According to r2SCAN+rVV10, the (010) surface of InAlS3 [Cmc21] (ending in S over S and Al, from the bulk band edges) has an EA of 4.60 eV.
According to r2SCAN meta-GGA, the (10-12) surface of Ca2NI [P63/mmc] (ending in half a plane of Ca over CaI, from the bulk band edges) has an EA of 0.99 eV.
At the HSE06 hybrid DFT level, the (010) surface of CuSO4 [Pnma] (ending in half a plane of O over half a plane of SO2, half a plane of O and Cu, from the bulk band edges) shows an EA of 6.93 eV.
According to r2SCAN meta-GGA, the (010) facet of orthorhombic Sr3MgGe2 [No. 72] (Sr-terminated, with Ge beneath, from the bulk band edges) has an EA of 1.72 eV.
At the r2SCAN meta-GGA level, the (110) facet of dittmarite-type KMgPO4·H2O (H-terminated, with O and O beneath, from the bulk band edges) shows an EA of 0.39 eV.
According to HSE06 hybrid DFT, the (101) facet of tetragonal barium tungstate (Ba-terminated, with O beneath, from the bulk band edges) has an EA of 0.32 eV.
At the HSE06 hybrid DFT level, the (121) facet of orthorhombic bismuth niobate (BiNbO4) [No. 52] (O-terminated, with O and 2 O beneath, from the bulk band edges) shows an EA of 3.71 eV.
In experiments on SiO2 (amorphous), the electron affinity is 0.9 eV (298 K). At the r2SCAN meta-GGA level, the (100) facet of monoclinic silica (SiO2) [No. 14] (O-terminated, with Si beneath, from the bulk band edges) shows an EA of 3.44 eV.
At the HSE06 hybrid DFT level, the (001) facet of monoclinic Cu3PSe3S [No. 8] (terminated by a half-occupied layer of Cu, with Se beneath, from the bulk band edges) shows an EA of 4.00 eV.
In the lab, BaTiO3 (phase not stated) shows an electron affinity of 3.82 eV (conduction band minimum relative to vacuum). At the r2SCAN meta-GGA level, the (10-12) surface of hexagonal BaTiO3 [P63/mmc] (ending in 2 O over BaO (out of Ba4O4), Ti and O, from the bulk band edges) shows an EA of 3.67 eV.
At the HSE06 hybrid DFT level, the (001) facet of orthorhombic SrSc2Se4 [No. 62] (Se-terminated, with Sr beneath, from the bulk band edges) shows an EA of 3.90 eV.
According to r2SCAN meta-GGA, the (001) facet of orthorhombic YRhO3 [No. 62] (terminated by 2 O, with O beneath, from the bulk band edges) has an EA of 3.65 eV.
According to HSE06 hybrid DFT, the (001) facet of triclinic IrP3O9 [No. 2] (terminated by a half-occupied layer of Ir, with O beneath, from the bulk band edges) has an EA of 2.58 eV.
At the HSE06 hybrid DFT level, the (101) surface of Ag2GaAlS4 [I-4] (ending in S over Al, from the bulk band edges) shows an EA of 4.09 eV.
According to r2SCAN+rVV10, the (110) facet of cubic ordered Mg0.75Cd0.25Te [No. 215] (Mg2Te2-terminated, with MgCdTe2 beneath, from the bulk band edges) has an EA of 3.55 eV.
According to r2SCAN+rVV10, the (201) facet of monoclinic BaPd2Se4 [No. 11] (terminated by 3 Se, with BaPdSe beneath, from the bulk band edges) has an EA of 4.62 eV.
At the r2SCAN+U level, the (001) surface of La2MnVO6 [P21/c] (ending in 2 O over MnV, from the bulk band edges) shows an EA of 3.78 eV.
At the HSE06 hybrid DFT level, the (01-1) facet of triclinic Mn3Nb(PO4)4 [No. 1] (terminated by a half-occupied layer of O, with Mn beneath, from the bulk band edges) shows an EA of 3.70 eV.
According to r2SCAN+rVV10, the (011) facet of triclinic Pb(AsF6)F [No. 2] (PbF-terminated, with F beneath, from the bulk band edges) has an EA of 3.32 eV.
At the HSE06 hybrid DFT level, the (010) facet of triclinic Sm(NH2SO3)3·2H2O [No. 2] (terminated by 3 H, with NH2O beneath, from the bulk band edges) (remark: 4f levels left out) shows an EA of 0.56 eV.
According to r2SCAN meta-GGA, the (100) facet of double perovskite Ba2CaMoO6 (O-terminated, with 2 Ba beneath, from the bulk band edges) has an EA of 2.20 eV.
According to HSE06 hybrid DFT, the (001) facet of leiteite zinc metaarsenite (O-terminated, with As2O beneath, from the bulk band edges) has an EA of 1.81 eV.
At the r2SCAN+U+rVV10 level, the (010) facet of triclinic AgCoF6 [No. 2] (F-terminated, with F and F beneath, from the bulk band edges) shows an EA of 8.32 eV.
According to r2SCAN meta-GGA, the (10-14) facet of rhombohedral BeB12C2 [No. 166] (terminated by 3 B, with 3 B and C beneath, from the bulk band edges) has an EA of 5.28 eV.
At the HSE06 hybrid DFT level, the (102) facet of tetragonal PrZnSbO [No. 129] (ZnO-terminated, with Sb beneath, from the bulk band edges) (remark: 4f levels left out) shows an EA of 3.17 eV.
At the r2SCAN meta-GGA level, the (13-1) surface of Ag2Mg2SeO6 [C2/m] (ending in O over 2 O, from the bulk band edges) shows an EA of 4.49 eV.
According to r2SCAN meta-GGA, the (010) facet of orthorhombic AgCu2PS4 [No. 31] (terminated by 2 S, with 2 Cu beneath, from the bulk band edges) has an EA of 3.76 eV.
At the HSE06 hybrid DFT level, the (001) facet of chalcopyrite zinc silicon arsenide [No. 122] (terminated by a half-occupied layer of As, with ZnSi beneath, from the bulk band edges) shows an EA of 3.84 eV.
According to r2SCAN meta-GGA, the (111) facet of orthorhombic CaRuO4 [No. 60] (terminated by a half-occupied layer of O, with O, a half-occupied layer of O and 2 O beneath, from the bulk band edges) has an EA of 5.41 eV.
According to r2SCAN meta-GGA, the (100) surface of Sr2In2O5 [C2/m] (ending in O over SrO, from the bulk band edges) has an EA of 2.08 eV.
According to HSE06 hybrid DFT, the (10-10) facet of hexagonal La3NiAlS7 [No. 173] (terminated by a half-occupied layer of Ni, with S beneath, from the bulk band edges) has an EA of 3.10 eV.
According to HSE06 hybrid DFT, the (401) facet of monoclinic FeNF2 [No. 12] (F-terminated, with Fe beneath, from the bulk band edges) has an EA of 2.82 eV.